Simulation summary

DFT (PBEsol) gives the band of the bend of OH bonded to Si (mixed with the Si-O stretch of OH bonded to Si; the lower in wavenumber of 2 such; one mode per cell) at the reacting site after the step O-H* + O-Hf(OH)3* → (O)2Hf(OH)2* + H2O (earlier: HfCl4 binds at O-H and loses Cl as HCl, then H2O replaces the grafted group's Cl with OH, releasing HCl (three times)) on amorphous SiO₂ slab bearing 4.1 OH per square nanometer of surface (1.5 nm² per periodic cell) (remark: such values missed their lab check in r2SCAN+rVV10; one small patch, and a learned potential made the glass; the product may have lower forms) a harmonic wavenumber of 951 cm-1.